Calculated properties

When $\mathrm{Sn_{Ga}}$ in ordered In$_{0.75}$Ga$_{0.25}$Bi (P-43m) (1 in 4) is calculated with r2SCAN+SOC, the average DOS within approximately ±0.4 eV of the Fermi level is 0.366 states/eV per atom.

When the La$_2$Sr(110) surface (I4/mmm) (13.2 Å film) is calculated with r2SCAN+SOC, the E$_{vac}$ − E$_F$ is 2.7 eV.

We ran WC on the Co$_4$LaB$_4$(001) surface (P4$_2$/n) (7.5 Å film) and found that its calculated electronic band gap is 0.0 eV.

We ran DFT (PBEsol) on $\mathrm{Zr_{V}}$ in VTaSi$_2$As$_2$ (P4mm) (1 in 4) and found that its average DOS within approximately ±0.4 eV of the Fermi level is 0.289 states/eV per atom.

When the CuFeO(110) surface (P4/nmm) (8.0 Å film) is calculated with DFT (PBEsol) (remark: not the ground state), the mean distance to the closest neighbouring atom is 2.024 Å, the distance between the top and bottom atomic planes of the slab is 6.302 Å and the separation of the closest pair of atoms is 1.938 Å.

When chalcopyrite AlAgSe$_2$ (I-42d) is calculated with DFT-LDA, the enthalpy of formation is -0.5 eV per atom.

When a neutral Rh vacancy (site 1 of 3) in Rh5Sn (Cmmm) (36-atom cell, Rh-rich) is calculated with r2SCAN meta-GGA, the E$_f$ is 1.0 eV.

We ran DFT-LDA on a (110)-oriented slab of GaAgAuSc (about 9 Å thick) and found that its E$_{vac}$ − E$_F$ is 4.4 eV.

When the (100) surface of CuGaAl (P4/nmm) (22.4 Å film) is calculated with DFT (PBEsol), the average DOS within approximately ±0.2 eV of the Fermi level is 0.348 states/eV per atom.

When the Co$_2$CsS$_2$(101) surface (I4/mmm) (7.1 Å film) is calculated with r2SCAN meta-GGA, the ionization potential (IP) is 4.0 eV.

When ordered AlSb$_{0.25}$P$_{0.75}$ (P-43m) is calculated with HSE06 hybrid DFT, the compression modulus is 80 GPa.

We ran HSE06 hybrid DFT on Cu$_6$NiPt$_5$ (Immm) and found that its average DOS within approximately ±0.4 eV of the Fermi level is 0.477 states/eV per atom.